Calculated properties

amorphous In-Ga-Zn oxide (In:Ga:Zn = 1:4:1), O atom (bonded to 2 In and 1 Ga; 2.81 Å from the defect) at an O vacancy holding one H (charge +1; as H on metal; the missing O was bonded to 3 Ga; nearest metals Ga at 1.7 Å, Ga at 1.9 Å, Ga at 2.4 Å, Ga at 3.6 Å and Ga at 3.8 Å) by r²SCAN (remark: not checked against measurements; a learned potential made the glass; without the cell's charged background, about 0.2 eV higher per unit of positive charge; with the core hole its sign may differ) → initial-state O 1s core-level shift (CLS) from the mean O binding energy in the defect-free film -0.06 eV, initial-state ΔBE(O 1s) vs. the same atom without the defect 0.11 eV